{"compound": "hydroxylated (-111) surface of monoclinic HfO2, bearing 2.3 terminal and 2.3 bridging OH groups per square nanometre", "system": "reaction O-H* + Ti(OiPr)4 → O-Ti(OiPr)3* + iPrOH (first ligand exchange), 1.31 nm² surface cell", "method": "r²SCAN+rVV10", "remark": "this method missed its lab check on barriers; includes a rearrangement after desorption", "overall kinetic barrier for reaction and desorption (largest cumulative climb between any state and a later one) [eV]": 0.73}
{"compound": "outward migration of carbon at the Mo(321) stepped surface", "system": "carbon at 1.8 atoms per nm², moving from its lowest energy minimum at depths of 2.15 to 4.3 Å to its lowest at depths up to 2.15 Å", "method": "rev-vdW-DF2", "overall electronic energy barrier (w/o ZPVE) [eV]": 1.47, "ZPE-corrected barrier minus uncorrected barrier [eV]": -0.04, "kinetic prefactor (300 °C) [s⁻¹]": 8.6e+12}
{"compound": "Cl-terminated Si(001)-(2×1)", "system": "reaction Si2H6(g) + Cl* → SiH3* + SiH3Cl(g) (exchange with a surface group; the two bonds swap partners) at a surface Si atom, 2.36 nm² surface cell", "method": "RPBE//r²SCAN+rVV10", "remark": "not checked against measurements; includes a rearrangement after desorption", "overall kinetic barrier for reaction and desorption (largest cumulative climb between any state and a later one) [eV]": 3.31}
{"compound": "Rh(111) with 1.0 Cl per nm² on its terrace", "system": "etch step *RhCl2 + *Cl → RhCl3(g) (the Rh is an adatom, and takes Cl from the terrace), 0.99 nm² cell", "method": "RPBE//r²SCAN+rVV10", "remark": "not checked against measurements; a higher saddle may lie on the way; its electronic state is in doubt; r2SCAN+rVV10's magnetism here may be an artefact; the open-shell product is less sure", "overall barrier height with desorption, max(E_j − E_i) for state j after state i [eV]": 3.31}